Relaxed structures from a DFT study of Sb on Al's site at the Sb core of the 30° Shockley partial in AlSb (F-43m)

They can include metastable forms and reference structures, such as a clean host or a free molecule. Learned potentials proposed many of the starting structures, and made any amorphous part.

The defect in the dipole's cell (Al287Sb289), relaxed in r2SCAN:
576
Lattice="23.3494 -21.4254 1.0394 22.1577 21.4254 -0.9375 0 0 17.4789" pbc="T T T"
Sb 13.61 10.237 -0.414
Al 16.151 11.125 -0.271
Al 31.293 11.141 -0.315
Sb 18.728 6.679 -0.227
Sb 26.313 6.669 -0.181
Al 21.26 7.561 -0.185
Al 28.828 7.555 -0.234
Sb 21.229 10.235 -0.193
Sb 28.79 10.226 -0.232
Al 23.755 11.121 -0.181
Sb 16.18 13.808 -0.237
Al 18.719 14.696 -0.153
Al 26.269 14.689 -0.159
Al 26.391 3.998 -0.125
Sb 23.752 13.796 -0.135
Sb 18.786 17.372 -0.056
Sb 26.291 17.364 -0.061
Al 21.323 18.281 -0.022
Sb 14.005 -0.498 0.055
Al 29.274 -3.118 0.242
Al 14.104 -3.201 0.261
Sb 34.466 -3.911 0.409
Al 11.675 -6.862 0.533
Al 34.445 -6.615 0.515
Sb 11.68 -4.235 0.58
Sb 9.128 -7.631 0.668
Al 6.633 -3.14 0.82
Al 37.025 -3.066 0.91
Sb 6.62 -0.453 1.059
Al 4.186 0.488 1.106
Sb 44.889 -0.463 1.183
Al 42.391 0.446 1.24
Sb 4.588 3.144 1.335
Sb 37.193 -0.406 1.37
Al 7.159 4.009 1.405
Sb 7.231 6.688 1.494
Al 37.578 4.083 1.619
Sb 37.619 6.745 1.661
Al 9.789 7.531 1.676
Al 12.342 11.165 1.747
Sb 12.408 3.05 1.802
Sb 35.072 3.261 1.811
Sb 14.901 6.665 1.848
Al 32.588 7.62 1.811
Sb 32.569 10.279 1.844
Al 14.944 3.986 1.93
Sb 30.097 6.678 1.941
Al 17.44 7.558 1.945
Sb 17.425 10.236 1.927
Sb 20.074 3.11 2.046
Al 30.163 4.003 2.002
Sb 22.524 6.666 2.008
Al 25.047 7.551 2.004
Sb 25.009 10.223 2
Al 19.96 11.123 1.99
Al 27.527 11.106 1.963
Sb 19.973 13.801 2.035
Sb 27.51 13.774 2.008
Sb 32.747 -0.453 2.113
Sb 27.658 3.107 2.062
Al 22.599 3.994 2.066
Al 22.5 14.694 2.06
Al 25.066 18.28 2.147
Sb 17.681 -0.454 2.209
Sb 25.312 -0.46 2.2
Al 12.692 0.415 2.227
Al 20.207 0.44 2.192
Al 27.821 0.435 2.169
Sb 22.546 17.37 2.16
Sb 20.395 -18.298 2.401
Al 22.913 -17.391 2.365
Sb 22.99 -14.715 2.443
Al 22.994 -6.69 2.436
Sb 22.934 -4.017 2.355
Al 17.869 -3.125 2.373
Al 25.456 -3.13 2.364
Sb 10.313 -0.731 2.386
Al 17.972 -13.804 2.508
Al 25.517 -13.824 2.452
Sb 17.978 -11.133 2.531
Sb 25.547 -11.147 2.476
Al 28.079 -10.261 2.522
Al 20.494 -10.249 2.48
Sb 20.474 -7.576 2.454
Sb 28.075 -7.584 2.488
Al 15.415 -6.705 2.539
Sb 15.365 -4.025 2.471
Sb 30.568 -4.014 2.468
Al 33.093 -3.077 2.525
Al 30.608 -6.691 2.569
Al 35.057 0.722 2.618
Sb 33.167 -11.193 2.673
Al 12.938 -10.294 2.687
Sb 12.922 -7.634 2.732
Sb 35.715 -7.561 2.731
Al 10.392 -3.352 2.753
Al 7.861 -6.771 2.872
Al 38.264 -6.703 2.977
Sb 7.863 -4.113 2.952
Sb 38.322 -4.024 3.07
Al 40.883 -3.144 3.176
Al 8.047 0.459 3.163
Sb 3.028 -0.463 3.294
Al 0.547 0.459 3.332
Sb 41.146 -0.474 3.408
Al 38.651 0.401 3.508
Sb 8.465 3.091 3.588
Sb 38.798 3.103 3.756
Al 11.053 3.903 3.925
Sb 11.066 6.608 3.897
Al 36.369 7.61 3.869
Al 33.871 4.181 4.007
Sb 33.83 6.819 4.003
Al 13.602 7.546 4.01
Sb 13.609 10.242 3.958
Sb 16.252 3.104 4.147
Sb 18.722 6.672 4.144
Al 28.835 7.564 4.131
Sb 28.796 10.234 4.136
Al 16.149 11.132 4.1
Al 31.309 11.132 4.052
Sb 16.17 13.816 4.137
Sb 31.43 3.107 4.173
Al 18.788 3.998 4.211
Al 26.391 3.995 4.239
Sb 26.32 6.669 4.185
Al 21.255 7.557 4.186
Sb 21.228 10.232 4.176
Al 23.754 11.122 4.189
Sb 23.76 13.798 4.233
Al 18.71 14.696 4.222
Al 26.281 14.691 4.209
Al 31.529 0.411 4.322
Sb 23.878 3.106 4.258
Sb 18.764 17.373 4.327
Sb 26.324 17.37 4.3
Sb 21.525 -0.456 4.365
Sb 29.032 -0.463 4.395
Al 16.41 0.439 4.394
Al 24.035 0.436 4.364
Al 21.298 18.279 4.358
Sb 24.149 -18.289 4.549
Al 21.66 -3.126 4.525
Sb 13.891 -0.484 4.488
Al 19.141 -17.399 4.602
Al 26.685 -17.381 4.565
Sb 26.774 -14.706 4.644
Al 21.729 -13.824 4.636
Sb 24.262 -7.583 4.629
Al 19.21 -6.692 4.638
Sb 19.149 -4.019 4.555
Sb 26.736 -4.026 4.571
Al 29.261 -3.125 4.617
Sb 19.212 -14.72 4.676
Al 29.315 -13.824 4.708
Sb 21.751 -11.146 4.661
Sb 29.358 -11.142 4.722
Al 16.72 -10.255 4.727
Al 24.275 -10.258 4.657
Sb 16.698 -7.585 4.707
Al 26.791 -6.699 4.658
Al 14.096 -3.153 4.663
Sb 14.216 -11.161 4.841
Al 31.901 -10.258 4.833
Sb 31.918 -7.562 4.777
Sb 34.483 -3.909 4.774
Al 11.64 -6.74 4.922
Al 34.451 -6.615 4.88
Sb 9.13 -7.628 5.037
Sb 11.615 -4.061 4.982
Al 6.689 -3.167 5.18
Al 35.116 0.721 5.234
Al 37.064 -3.099 5.259
Sb 6.877 -0.482 5.362
Al 4.375 0.46 5.439
Sb 44.796 -0.464 5.594
Sb 37.427 -0.473 5.719
Al 42.304 0.45 5.656
Sb 4.617 3.133 5.696
Al 7.174 4.013 5.764
Sb 7.239 6.693 5.857
Al 37.604 4.085 5.962
Sb 37.627 6.747 6.036
Al 9.79 7.549 6.046
Sb 35.115 3.237 6.137
Al 12.342 11.173 6.116
Sb 12.393 3.041 6.183
Sb 14.898 6.66 6.221
Al 32.582 7.629 6.215
Sb 32.568 10.285 6.23
Al 14.941 3.976 6.299
Al 30.154 4.008 6.339
Sb 30.091 6.683 6.31
Al 17.438 7.556 6.314
Sb 17.426 10.235 6.294
Al 27.533 11.109 6.333
Sb 20.09 3.115 6.407
Sb 27.651 3.107 6.429
Al 22.611 4 6.433
Sb 22.533 6.672 6.375
Al 25.055 7.556 6.37
Sb 25.014 10.228 6.368
Al 19.961 11.122 6.358
Sb 19.979 13.799 6.4
Sb 27.516 13.779 6.381
Al 22.506 14.695 6.426
Sb 17.78 -0.461 6.534
Sb 32.962 -0.393 6.468
Al 20.276 0.446 6.535
Sb 22.56 17.371 6.518
Al 25.082 18.283 6.502
Sb 25.287 -0.465 6.571
Al 27.783 0.435 6.561
Al 22.897 -17.387 6.743
Sb 22.931 -4.02 6.724
Al 17.89 -3.131 6.735
Al 25.451 -3.133 6.734
Al 12.653 0.412 6.721
Sb 20.375 -18.296 6.778
Sb 22.982 -14.711 6.817
Al 25.509 -13.813 6.827
Sb 25.546 -11.137 6.848
Sb 20.473 -7.577 6.826
Al 22.993 -6.692 6.806
Sb 15.393 -4.049 6.82
Sb 30.592 -3.991 6.832
Al 17.978 -13.803 6.875
Sb 17.98 -11.134 6.905
Al 28.081 -10.251 6.896
Al 20.496 -10.25 6.851
Sb 28.084 -7.572 6.859
Al 15.435 -6.721 6.9
Al 30.62 -6.674 6.936
Al 33.123 -3.043 6.882
Sb 33.166 -11.181 7.044
Al 12.942 -10.306 7.034
Sb 12.939 -7.651 7.047
Sb 35.711 -7.555 7.104
Al 7.87 -6.771 7.245
Al 10.374 -3.289 7.248
Sb 7.862 -4.111 7.348
Al 38.257 -6.697 7.358
Sb 38.302 -4.016 7.469
Al 40.86 -3.134 7.561
Sb 3.089 -0.457 7.593
Al 7.988 0.482 7.621
Al 0.599 0.46 7.652
Sb 10.369 -0.66 7.812
Sb 41.045 -0.458 7.837
Al 38.543 0.476 7.971
Sb 8.456 3.115 7.964
Sb 38.781 3.15 8.142
Al 36.364 7.62 8.243
Al 11.054 3.929 8.292
Sb 11.065 6.628 8.267
Sb 13.612 10.251 8.326
Al 33.868 4.06 8.351
Sb 33.854 6.732 8.363
Al 13.605 7.558 8.377
Al 31.299 11.144 8.424
Sb 16.288 3.115 8.506
Sb 31.393 3.136 8.533
Sb 18.738 6.686 8.51
Al 28.832 7.559 8.504
Sb 21.234 10.24 8.546
Sb 28.796 10.231 8.508
Al 16.155 11.133 8.468
Sb 16.182 13.813 8.502
Al 31.609 0.472 8.61
Sb 23.886 3.109 8.628
Al 18.814 4.014 8.574
Al 26.397 4.002 8.611
Sb 26.318 6.673 8.557
Al 21.268 7.567 8.554
Al 23.76 11.126 8.558
Sb 23.758 13.801 8.604
Al 18.721 14.699 8.586
Al 26.277 14.691 8.579
Sb 21.547 -0.457 8.731
Sb 29.101 -0.451 8.731
Al 24.044 0.438 8.742
Al 16.591 0.458 8.718
Sb 18.786 17.374 8.684
Sb 26.301 17.366 8.671
Al 21.323 18.282 8.72
Sb 14.137 -0.502 8.758
Sb 24.162 -18.288 8.91
Al 26.698 -17.384 8.923
Sb 19.151 -4.022 8.928
Sb 26.744 -4.014 8.938
Al 21.663 -3.127 8.897
Al 19.139 -17.392 8.983
Sb 26.778 -14.708 9.006
Al 21.728 -13.819 9.011
Sb 21.754 -11.142 9.034
Al 24.278 -10.252 9.03
Sb 24.267 -7.576 9
Al 19.206 -6.695 9.01
Al 26.796 -6.69 9.027
Al 14.15 -3.178 9.014
Al 29.273 -3.118 8.98
Sb 19.21 -14.713 9.051
Al 29.32 -13.829 9.075
Sb 29.358 -11.146 9.092
Al 16.713 -10.261 9.1
Sb 16.694 -7.592 9.083
Sb 34.464 -3.909 9.15
Sb 14.194 -11.135 9.225
Al 31.898 -10.255 9.204
Sb 31.912 -7.56 9.15
Al 11.691 -6.86 9.27
Al 34.444 -6.613 9.254
Sb 11.718 -4.229 9.303
Sb 9.142 -7.626 9.407
Al 6.648 -3.152 9.55
Al 37.023 -3.065 9.65
Sb 6.703 -0.461 9.742
Al 4.25 0.484 9.827
Sb 44.883 -0.463 9.938
Al 42.387 0.448 9.989
Sb 37.188 -0.405 10.112
Sb 4.604 3.144 10.07
Al 7.172 4.013 10.142
Sb 7.236 6.693 10.234
Al 37.577 4.081 10.363
Sb 37.621 6.743 10.407
Al 9.787 7.552 10.418
Sb 12.458 3.086 10.516
Al 12.344 11.173 10.487
Sb 35.071 3.261 10.552
Sb 14.922 6.692 10.582
Al 32.591 7.628 10.553
Sb 32.572 10.291 10.587
Al 14.988 4.018 10.651
Al 30.165 4.008 10.742
Sb 22.54 6.681 10.746
Sb 30.099 6.685 10.682
Al 17.46 7.577 10.681
Al 25.061 7.565 10.743
Sb 25.022 10.238 10.739
Sb 17.435 10.252 10.665
Al 19.97 11.134 10.728
Al 27.54 11.124 10.702
Sb 27.531 13.795 10.746
Sb 10.467 -0.649 10.752
Sb 20.104 3.122 10.776
Sb 27.66 3.111 10.801
Al 22.621 4.01 10.801
Sb 19.981 13.81 10.773
Al 22.509 14.701 10.799
Sb 17.854 -0.456 10.904
Sb 25.314 -0.456 10.939
Sb 32.741 -0.452 10.855
Al 27.823 0.438 10.909
Al 12.875 0.458 10.864
Al 20.331 0.455 10.909
Sb 22.559 17.377 10.897
Al 25.083 18.285 10.882
Sb 20.393 -18.296 11.143
Al 22.911 -17.389 11.108
Sb 22.938 -4.014 11.095
Al 17.899 -3.128 11.112
Al 25.459 -3.126 11.104
Sb 22.988 -14.713 11.185
Al 25.515 -13.821 11.196
Sb 25.545 -11.144 11.218
Al 20.496 -10.248 11.221
Sb 20.477 -7.575 11.196
Sb 28.073 -7.58 11.23
Al 22.996 -6.687 11.177
Sb 15.399 -4.047 11.204
Sb 30.566 -4.011 11.208
Al 17.973 -13.804 11.251
Sb 17.98 -11.134 11.276
Al 28.077 -10.258 11.265
Al 15.432 -6.716 11.275
Al 30.606 -6.688 11.31
Al 33.091 -3.076 11.265
Sb 33.166 -11.178 11.415
Al 12.935 -10.262 11.438
Al 10.417 -3.254 11.419
Al 35.052 0.722 11.36
Sb 12.919 -7.592 11.493
Sb 35.716 -7.555 11.471
Al 7.884 -6.743 11.607
Al 38.265 -6.7 11.716
Sb 7.901 -4.079 11.682
Sb 38.322 -4.022 11.81
Al 8.184 0.452 11.801
Al 40.884 -3.144 11.917
Sb 3.082 -0.459 12.019
Al 0.587 0.457 12.065
Sb 41.141 -0.474 12.152
Al 38.646 0.4 12.25
Sb 8.496 3.087 12.313
Sb 38.799 3.101 12.497
Al 11.072 3.923 12.619
Sb 11.08 6.625 12.632
Al 36.367 7.619 12.61
Al 33.87 4.184 12.748
Sb 33.83 6.823 12.743
Al 13.617 7.558 12.743
Sb 13.615 10.251 12.697
Al 16.155 11.139 12.839
Al 31.321 11.166 12.792
Sb 16.309 3.141 12.866
Sb 31.428 3.109 12.914
Al 18.834 4.029 12.942
Sb 18.745 6.697 12.88
Sb 26.329 6.68 12.926
Al 21.274 7.575 12.924
Al 28.843 7.581 12.871
Sb 21.24 10.248 12.915
Sb 28.809 10.255 12.877
Al 23.766 11.134 12.928
Sb 16.174 13.822 12.876
Al 26.293 14.703 12.948
Sb 14.213 -0.463 12.979
Sb 23.886 3.114 13
Al 26.397 4.005 12.98
Sb 23.771 13.81 12.972
Al 18.715 14.7 12.961
Sb 26.342 17.382 13.036
Sb 29.025 -0.46 13.141
Sb 21.553 -0.449 13.126
Al 24.056 0.443 13.117
Al 31.523 0.413 13.064
Al 16.645 0.496 13.053
Sb 18.771 17.376 13.065
Al 21.307 18.281 13.094
Sb 24.16 -18.289 13.286
Al 19.14 -17.399 13.344
Al 26.696 -17.386 13.303
Sb 19.162 -4.018 13.301
Sb 26.734 -4.022 13.314
Al 21.672 -3.121 13.269
Sb 19.212 -14.719 13.418
Sb 26.779 -14.709 13.383
Al 21.729 -13.822 13.378
Al 29.318 -13.824 13.448
Sb 21.751 -11.144 13.404
Al 24.275 -10.254 13.399
Sb 24.261 -7.579 13.372
Al 19.214 -6.691 13.381
Al 26.79 -6.695 13.4
Al 14.129 -3.114 13.363
Al 29.26 -3.122 13.359
Sb 29.359 -11.141 13.462
Al 16.723 -10.252 13.472
Sb 16.703 -7.582 13.453
Sb 31.917 -7.56 13.519
Sb 34.482 -3.908 13.514
Sb 14.215 -11.148 13.582
Al 31.9 -10.255 13.578
Al 34.451 -6.614 13.621
Al 11.634 -6.606 13.662
Sb 11.59 -3.879 13.733
Sb 9.15 -7.584 13.778
Al 6.71 -3.152 13.912
Al 37.064 -3.099 13.999
Al 35.112 0.721 13.974
Sb 7.001 -0.476 14.056
Al 4.463 0.449 14.155
Sb 44.814 -0.462 14.32
Al 42.316 0.449 14.389
Sb 4.634 3.126 14.429
Sb 37.423 -0.474 14.46
Al 7.188 4.003 14.497
Sb 7.247 6.684 14.59
Al 37.603 4.085 14.7
Sb 37.628 6.747 14.771
Al 9.796 7.541 14.789
Sb 12.442 3.124 14.901
Sb 35.115 3.237 14.876
Al 12.344 11.171 14.858
Al 15.012 3.988 15.031
Sb 14.908 6.669 14.955
Al 32.583 7.638 14.953
Sb 17.43 10.242 15.033
Sb 32.568 10.297 14.967
Al 30.153 4.013 15.079
Sb 22.536 6.676 15.116
Sb 30.093 6.689 15.05
Al 17.45 7.565 15.051
Al 25.057 7.559 15.111
Sb 25.016 10.231 15.108
Al 19.966 11.127 15.098
Al 27.534 11.116 15.073
Sb 19.982 13.803 15.139
Sb 27.517 13.786 15.122
Sb 32.96 -0.393 15.208
Sb 12.459 0.245 15.174
Sb 20.094 3.12 15.152
Sb 27.65 3.111 15.172
Al 22.615 4.004 15.175
Al 22.51 14.699 15.164
Al 25.092 18.287 15.24
Sb 17.79 -0.454 15.289
Sb 25.28 -0.46 15.334
Al 27.778 0.438 15.311
Al 20.286 0.452 15.294
Sb 22.567 17.375 15.256
Sb 20.38 -18.296 15.515
Al 22.903 -17.39 15.479
Sb 15.385 -4.025 15.547
Sb 22.931 -4.016 15.472
Al 17.891 -3.127 15.472
Al 25.451 -3.13 15.479
Sb 22.985 -14.713 15.555
Al 17.978 -13.801 15.617
Al 25.512 -13.814 15.564
Sb 17.98 -11.13 15.649
Sb 25.548 -11.138 15.587
Al 28.082 -10.252 15.635
Al 20.496 -10.246 15.594
Sb 20.472 -7.573 15.571
Sb 28.084 -7.572 15.599
Al 15.428 -6.702 15.636
Al 22.992 -6.689 15.55
Sb 30.592 -3.991 15.573
Al 33.123 -3.042 15.623
Al 30.62 -6.674 15.678
Sb 33.169 -11.187 15.784
Al 12.934 -10.271 15.762
Sb 12.921 -7.604 15.769
Sb 35.712 -7.557 15.844
Al 7.868 -6.753 15.987
Al 38.258 -6.698 16.098
Sb 7.852 -4.095 16.094
Al 10.327 -3.165 16.072
Sb 38.304 -4.017 16.208
Al 40.863 -3.134 16.298
Sb 3.121 -0.453 16.302
Al 7.949 0.444 16.431
Al 0.621 0.457 16.373
Sb 41.05 -0.458 16.569
Al 38.547 0.476 16.707
Sb 8.43 3.088 16.704
Sb 38.783 3.15 16.879
Sb 10.268 -0.632 17.015
Al 11.028 3.871 17.046
Sb 11.064 6.586 17
Al 36.363 7.622 16.972
Al 33.869 4.061 17.089
Sb 33.855 6.733 17.099
Al 13.598 7.539 17.117
Sb 16.272 3.111 17.261
Sb 31.394 3.136 17.271
Al 18.804 4.007 17.317
Al 16.501 0.45 17.429
Al 31.611 0.473 17.351
Sb 23.877 3.106 17.374
Sb 21.503 -0.454 17.513
Sb 29.104 -0.451 17.474
Al 24.013 0.436 17.502
Sb 24.168 -18.291 17.645
Al 21.652 -3.125 17.642
Al 19.142 -17.393 17.72
Al 26.704 -17.388 17.656
Sb 26.782 -14.712 17.74
Al 21.73 -13.821 17.748
Sb 24.268 -7.577 17.74
Sb 19.138 -4.013 17.674
Sb 26.746 -4.016 17.68
Sb 19.212 -14.715 17.789
Al 29.324 -13.836 17.809
Sb 29.36 -11.151 17.828
Sb 21.756 -11.144 17.773
Al 16.708 -10.25 17.839
Al 24.279 -10.253 17.769
Sb 16.683 -7.576 17.823
Al 19.199 -6.688 17.752
Al 26.797 -6.691 17.767
Sb 14.191 -11.132 17.943
Al 31.9 -10.261 17.944
Sb 31.914 -7.565 17.889
